Calculated properties

HgZn4As3 [P4/mmm], neutral As-on-Hg antisite, 32-atom cell, from the pure elements by r2SCAN+rVV10 (remark: doubtful: it includes the strain energy of another functional's geometry) → formation enthalpy 1.46 eV